Simulation summary

bilayer of GaSe-type Ga2SSe (Se-Ga-Ga-S from the bottom) on GaSe midway between AbbA BccB and AbbA CaaC stacking, stacking order: bottom → top, anions: uppercase, in-plane lattices: strained to match
functional: HSE06-D3(BJ) on r²SCAN+rVV10 geometries
remark: not checked against measurements
dipole potential step (upper vacuum relative to lower vacuum): -215.3 mV

C [Fd-3m, no. 227], Cr at a substitutional site (Cr(C)), spin state with total moment 2 μB for defect charge 0 and 1 μB for defect charge -1
functional: HISS
remark: such values missed their lab check
vertical emission energy for radiative electron capture at charge state 0: 1.55 eV
vertical absorption energy for exciting an electron from the defect at charge -1 to the conduction band: 1.61 eV
vertical PL energy, valence band hole captured by the defect at q = -1: 4.41 eV
Franck-Condon photoionization energy for hole release from charge 0: 4.47 eV

rutile GeO2, Al–Ga defect pair (Al(Ge)–Ga(Ge)), charge 0, spin 1, about Cs symmetry, nucleus: O with 3 Ge at 1.89 to 1.90 Å, 4.91 Å from the atom with the most spin, mean of 2 alike
functional: r²SCAN on HSE06 geometries
remark: in a test radical the isotropic part was over 25% off the all-electron value
isotropic hyperfine interaction with the oxygen-17 nucleus: -2.54 MHz
¹⁷O dipolar hyperfine coupling T (A∥ = a_iso + 2T): -3.63 MHz

diffusion of the O self-interstitial in bulk monoclinic HfO2, charge state -2
functional: DD-PBE0
remark: the same calculation in r2SCAN missed its lab check; no finite-size charge correction
migration activation energy: 0.24 eV

Co/Si-terminated CoSi2(110) with adsorbed CH3N(CH3)CHCH
functional: optB88-vdW//rev-vdW-DF2
remark: the same calculation in rev-vdW-DF2 missed its lab check
formation energy referenced to gas-phase CH4, NH3 and H2: 3.06 eV

reactant complex of the gas-phase abstraction Ru(chd)(CO)3 + O → Ru(cyclo[CH2CHCHCHCHCH])(CO)3 + OH, triplet; chd: 1,3-cyclohexadiene
functional: PW6B95-D3(BJ)//ωB97X-D3(BJ)
remark: not checked against measurements
enthalpy relative to the separated reactants at 298 K: -114.9 kJ mol⁻¹

vacancy-compensated Y-doped Hf0.75Zr0.25O2 (monoclinic, P21/c) with 12.5% Y on cation sites and 3.12% vacancies on O sites, cell and ions relaxed to zero stress, single Hf21Zr7Y4O62 SQS cell
functional: DFT-r2SCAN
⟨ε^S⟩, static relative permittivity: 18.0
ε_min^S (static, smallest principal value): 15.6
intermediate principal static dielectric constant at constant strain: 18.4
highest principal component of the static clamped-strain permittivity: 20.0

AlN(10-10) passivated with OH on Al and H on N, one on each top-layer atom, reaction O-H* + Ti(NMe2)4 → O-Ti(NMe2)3* + HNMe2 (first ligand exchange), 0.93 nm² surface cell
functional: transition-state theory on r²SCAN+rVV10
remark: this method missed its lab check on barriers; a lower path may exist
log₁₀ of the first-order rate constant for reaction from the adsorbed state, in s⁻¹, at 100 °C: 11.5
log₁₀ of the first-order rate constant for reaction from the adsorbed state, in s⁻¹, at 200 °C: 11.6
log₁₀ of the first-order rate constant for reaction from the adsorbed state, in s⁻¹, at 300 °C: 11.7
log₁₀ of the first-order rate constant for reaction from the adsorbed state, in s⁻¹, at 400 °C: 11.7

amorphous In-Ga-Zn oxide (In:Ga:Zn = 3:2:1), O atom (bonded to 1 In and 2 Ga; 3.37 Å from the defect) at interstitial H (charge +1; as a hydroxyl; nearest metals Ga at 2.4 Å, In at 2.6 Å, Ga at 2.7 Å, Ga at 2.7 Å and In at 3.2 Å)
functional: HSE06 on r²SCAN geometries
remark: such values missed their lab check; a learned potential made the glass
electric quadrupole coupling constant C_Q of the O-17 nucleus: 5.59 MHz

clean (110) surface of molybdenum, band of the C-H stretch of CH bonded to two C and Co (the lower in wavenumber of 2 such; 2 modes per cell) at the reacting site after the step CoCp(CO)2 → Co(C5H5)(CO)* + CO*, cell area 1.1 nm²
functional: rev-vdW-DF2
remark: the product may have lower forms
mean internuclear distance r of the bonds taking part in the stretch: 1.093 Å

gaseous SbHMe, name: hydrido(methyl)antimony
functional: binary-encounter-Bethe (BEB) theory on G0W0 levels//ωB97X-D3(BJ)
remark: this method missed its lab check
peak value of the total electron ionisation cross-section Q_ion: 8.94 Å²

baddeleyite (ZrO2), Al–Hf defect pair (Al(Zr)–Hf(Zr)), charge 0, spin 1/2, about C1 symmetry, nucleus: Al with 6 O at 1.85 to 2.11 Å, part of the defect, 2.11 Å from the atom with the most spin
functional: r²SCAN on HSE06 geometries
remark: a lower, rearranged state exists; the isotropic part lacks core polarization
²⁷Al Fermi contact coupling A_iso: -15.4 MHz
²⁷Al anisotropic hyperfine constant b (A∥ = a + 2b): 0.69 MHz

structural model 3 of SiO2 on (001)-oriented Si, regular Si-Si bond with added O (charge 0; 1.5 Å into the Si from the interface; nearest its centre are O at 0.4 Å, Si at 1.5 Å and Si at 1.5 Å) in a stack
functional: PBEsol on HSE06 geometries
remark: atoms' shifts narrowly missed their lab check; one small model of the interface
defect-induced ΔEB(Si 2p) (initial state, one atom 3.7 Å from the defect center, higher of 2 distinct values there): 0.17 eV
defect-induced Si 2p BE shift in the initial-state approximation (one atom, 3.8 Å from the defect center): 0.11 eV
defect-induced Si 2p BE shift in the initial-state approximation (one atom, 3.9 Å from the defect center): 0.11 eV
defect-induced Si 2p BE shift in the initial-state approximation (one atom, 4.0 Å from the defect center): 0.06 eV
defect-induced Si 2p BE shift in the initial-state approximation (one atom, 4.1 Å from the defect center): 0.13 eV
defect-induced O 1s BE shift in the initial-state approximation (one atom, 4.5 Å from the defect center): 0.00 eV

diamond cubic Si, C–F defect pair (C(i)–F(i)), spin state with total moment 1 μB for defect charge 0 and 0 μB for defect charge -1
functional: DFT-HSE06
acceptor level (0/1-) above Ev: 0.74 eV
acceptor level (0/1-) below Ec: 0.40 eV

vitreous Hf2Si2O5N2, reaction Hf-O + H2 → Hf-H + H-O of one molecule with one Hf-O bond, single typical site: bond length 2.11 Å, Hf under attack with 4 O and 2 N neighbors, departing O with 1 Si and 2 Hf neighbors at 97° and 100° to the bond
functional: r²SCAN on r²SCAN+rVV10 geometries
remark: barely checked against measurements; a learned potential made the glass; other bonds change too; probably about 0.2 eV too low, to judge by coupled cluster on molecules; the search is unsure in glasses with a metal
transition state energy ETS (referenced to the free gas and pristine glass): 2.69 eV

Ag diffusion along the (10-11)[1-210] symmetric tilt grain boundary in hcp Ru
functional: DFT-PBEsol
remark: the same calculation in r2SCAN missed its lab check
ΔE_seg (reference: most stable solute site in bulk Ru, negative = segregation favored): -0.30 eV

Mo at the Σ7 (321)[-111] symmetric tilt grain boundary in fcc Ir, substituting for Ir, 1.21 solute atoms per nm²
functional: r²SCAN + Landauer transport
remark: this method missed its lab check on pure metals' clean boundaries; the solute hardly binds there; the solute's site lies off the boundary plane; may not be converged
solute-induced increase in specific grain boundary resistance: 0.067 fΩ m²
resistance-area product: 0.822 fΩ m²
average probability of electron reflection: 62.2 %
Landauer conductance per unit cross-sectional area: 0.7569 ×10¹⁵ S/m²

SiH3CH3 on the Ni-terminated (100) surface of δ-Ni2Si (axes b < a < c) bearing 2.9 CH2CHCH2 species per nm², surface cell area 1.05 nm²
functional: RPBE//rev-vdW-DF2
remark: the same calculation in rev-vdW-DF2 missed its lab check on clean surfaces; the layer rearranges into a higher form than its reference, and a lower one may exist; it may split as it lands
ΔΔE_ads vs. clean surface (positive = weaker binding): 0.78 eV

gas-phase formation of SiH(OCH3)3 and HCl from SiHCl(OCH3)2 and CH3OH by protonolysis
functional: transition-state theory with Eckart tunneling on ωB97M-V//ωB97X-D3(BJ)
remark: this method missed its lab check on rates
base-10 logarithm of the high-pressure-limit probability of reaction per collision at 100 °C: -12.9
base-10 logarithm of the high-pressure-limit probability of reaction per collision at 200 °C: -11.4
base-10 logarithm of the high-pressure-limit probability of reaction per collision at 300 °C: -10.4
base-10 logarithm of the high-pressure-limit probability of reaction per collision at 400 °C: -9.7

SiH3Cl adsorbed on Si-terminated PtSi(011) (axes b < a < c) precovered with 3.8 CH3 per nm², surface cell area 1.58 nm²
functional: rev-vdW-DF2
Si–H bond distance in the adsorbate: 1.49 Å
Si–Cl bond distance in the adsorbate: 2.07 Å

*CH2CH2NCH2 → *C2H4 + *CH2N on the Al-terminated (10-11) facet of Ni2Al3
functional: RPBE//rev-vdW-DF2
remark: not checked against measurements
ΔE_rxn (species adsorbed separately): -0.90 eV

uncharged 180° domain wall in an SnS-type monolayer of Sn2STe (Sn and S above, Sn and Te below), started on a row with a lower metal, two walls per 6 cells
functional: DFT-PBEsol
remark: not checked against measurements; the wall may be at a saddle, and functionals differ widely
domain-wall energy per unit length (negative when stripes are favoured): 25.97 meV/Å
max. polar off-centering between DWs divided by the monodomain value: 0.95

uncoated MgO(100) substrate, ordered monolayer of the amine C4H11N (R-NH2 → RNH2*, R = butyl), 3.25 molecules/nm², 2 per cell
functional: rev-vdW-DF2
remark: this kind of calculation missed its lab check; such tilts were far too large
average inclination of the tails to the substrate normal: 75.5 degrees

anatase TiO2, Ni replacing Ti (Ni(Ti)), charge +1, spin 1/2, about Cs symmetry, nucleus: O with 1 Ni at 1.84 Å and 2 Ti at 2.17 to 2.39 Å, with the most spin
functional: DFT-HSE06
remark: a lower, rearranged state exists
isotropic hyperfine interaction with the oxygen-17 nucleus: -58.6 MHz
¹⁷O dipolar hyperfine coupling T (A∥ = a_iso + 2T): -133 MHz
¹⁷O CQ: -12.9 MHz
asymmetry of the EFG tensor: 0.88
∫(ρ↑ − ρ↓) dV over the atom's Voronoi cell: 0.929 electrons
l = 0 projected spin population in the atom's PAW sphere: 0.014 electrons

CuAl2 [I4/mcm, no. 140], K diffusion by exchange with a vacancy, substituting for Al, as a complex with a vacant Al site
functional: RPBE on r²SCAN geometries
remark: the same calculation in r2SCAN missed its lab check
Ea for diffusion at constant cv: 0.41 eV

the gas-phase protolysis PtClI(CO)2 + HI → PtI2(CO)2 + HCl
functional: CCSD(T)//ωB97X-D3(BJ)
remark: the same calculation in ωB97M-V missed its lab check on activation energies; its basis overbinds saddles with such heavy atoms, so the barrier is probably too low
298 K activation enthalpy for the singlet channel measured from the separated-reactant asymptote: 47.8 kJ mol⁻¹

heavily doped SiGe (F-43m) with 3.12% substitution of Ge by Mn ([Mn] = 7.3×10²⁰ cm⁻³), chemically ordered alloy, periodic neutral impurities, r2SCAN lattice of the undoped host, spin-orbit coupling neglected
functional: HSE06 on r²SCAN geometries
remark: not checked against measurements
CB velocity ratio (doped/undoped, corrected for zone folding, at the EF expected for 1 e⁻ per dopant): 0.98
unfolded conduction band (CB) weight at the Fermi level for an electron density equal to the dopant density: 89 %
manganese admixture in the conduction band at the level reached if each dopant gave one electron: 7.4 %
fraction of the conduction band on the replaced host atom prior to doping, at the filling level for one electron per dopant: 1.7 %

SiC [F-43m, no. 216], B substituting for Si at the Si core of a 90° Shockley partial, Burgers vector 1/6⟨112⟩, line along ⟨110⟩, glide plane (111), core structure: glide set, with the double-period reconstruction, one defect per 12.3 Å of line
functional: HSE06 on r²SCAN geometries
remark: not checked against measurements
stable q (core site, EF − EV = Eg/2): 1 e
most stable charge state in the bulk with the Fermi level at mid-gap: -1 e
ε(+1/-1) − E_VBM,bulk at the core: 1.80 eV
bulk defect level (0/-1) above Ev: 0.39 eV

Si0.5Ge0.5(100) (2×1), H-capped on every dimer atom, with 0.8 nm⁻² of extra O added, recoil ejection of SiO from the surface, collective outward surface-normal recoil of 10.31 eV on SiO with its co-shared ligands, 3 Si-Ge and 1 O-Si substrate bonds, Si 2.83 Å below the highest atom, 1.22 nm² cell, 0 K, one trajectory
functional: r²SCAN molecular dynamics
change in SiO height from 0 to 8.09 fs: 0.53 Å
change in SiO height from 0 to 16.82 fs: 1.03 Å
change in SiO height from 0 to 27.3 fs: 1.52 Å
change in SiO height from 0 to 40.8 fs: 2.04 Å
change in SiO height from 0 to 54.3 fs: 2.51 Å
change in SiO height from 0 to 70.8 fs: 3.03 Å

the reaction Rh(C2H4)2(acac)* + O* → Rh(C2H4)2* + CH3C(O)2CHC(CH3)O* on Rh(111) precovered with 7.6 O per nm², 1.57 nm² cell, acac: acetylacetonate
functional: rev-vdW-DF2
remark: this method missed its lab check on clean surfaces' barriers; the layer has a lower arrangement that the search missed; the barrier may be too high, as the path starts above the reactants' lowest state; the layer rearranges into a higher form than its reference, and a lower one may exist; the search may have missed a lower arrangement of the layer; the barrier may be too low, as DFT didn't follow the whole path; DFT didn't follow the whole path
activation barrier with respect to the separately adsorbed reactants: 1.82 eV

amorphous-phase InGaZnO4, O vacancy with one H 4.1 Å away (charge 0; as H on metal; the missing O was bonded to 2 In, 1 Ga and 1 Zn; the metals nearest to the vacant site are In at 1.9 Å, In at 2.1 Å, Zn at 2.2 Å, Ga at 3.3 Å and Ga at 3.4 Å)
functional: DFT-HSE06
remark: not checked against measurements; a learned potential made the glass; it may ionize in a larger cell
energy with respect to the mean of the two adjacent charge states (positive means this state is never stable): 0.79 eV

W substituting for Ru at the coincidence interface of RuAl(110) with Si-terminated 3C-SiC(111), one solute atom per 1.64 nm², matched at 13:20 surface cells, rotated by 16.1°, SiC strained by 0.8% and -1.3%
functional: DFT-PBEsol
remark: the same calculation in r2SCAN missed its lab check; an idealized interface, with no sites tried inside the SiC; includes a transfer of charge that parted faces wouldn't have
free-surface minus interface segregation energy per solute atom (Rice-Wang, negative = embrittling), with the solute on the SiC fracture surface: 1.89 eV